r²SCAN predicts that Sc₂Pd₃PtGa₂ (P3m1) has a net magnetic moment of 0.00 μB/atom. r²SCAN predicts that Y₄MnN₅ (I4/m) (remark: the magnetic order is undecided) has a net magnetic moment of 0.00 μB/atom. r²SCAN gives TiVOsAl (F4̄3m) a net magnetic moment of 0.60 μB/atom. r²SCAN predicts that HgCl (I4/mmm) has a net magnetic moment of 0.00 μB/atom. r²SCAN gives Sr₂Bi₂O₇ (Imma) a net magnetic moment of 0.00 μB/atom. r2SCAN+U predicts that Ni₂MoO₅ (P1̄) has a net magnetic moment of 0.00 μB/atom. r²SCAN predicts that CaAg₂HfO₄ (C2/c) has a net magnetic moment of 0.00 μB/atom. r2SCAN+rVV10 predicts that Hg₂GeSiAs₄ (I4̄) has a net magnetic moment of 0.00 μB/atom. r²SCAN predicts that MgSiO₃ (P6₃/mmc) has a net magnetic moment of 0.00 μB/atom. r²SCAN gives NaHF₂ (R3̄m) a net magnetic moment of 0.00 μB/atom. r²SCAN predicts that Ti₃Pd₈Zn₂Sn₃ (Pm3̄m) has a net magnetic moment of 0.00 μB/atom. r2SCAN+rVV10 gives Ni₃Ga₂Sb₄ (P2₁/m) a net magnetic moment of 0.00 μB/atom.